{"compound": "gaseous Si(OMe)2(OiPr)⁻", "system": "singlet, anion of: isopropoxodimethoxosilicon", "method": "ωB97X-D3(BJ)", "shortest Si-O distance (center to ligand) [Å]": 1.722, "longest Si-O distance (center to ligand) [Å]": 1.757, "smallest O-Si-O angle [degrees]": 95, "largest O-Si-O angle [degrees]": 101}
{"compound": "gaseous Si(OEt)4⁺", "system": "doublet, cation of: tetraethoxysilane (TEOS)", "method": "ωB97X-D3(BJ)", "shortest Si-O distance (center to ligand) [Å]": 1.589, "longest Si-O distance (center to ligand) [Å]": 1.783, "smallest O-Si-O angle [degrees]": 101, "largest O-Si-O angle [degrees]": 120}